ScZn2BiO6 (R3), Cu substituting for Zn (site 2 of 2), 1 in 8 / r2SCAN / net magnetic moment of the simulation cell (spin only): 1 Bohr magnetons / maximum atom-resolved spin moment: 0.670 Bohr magnetons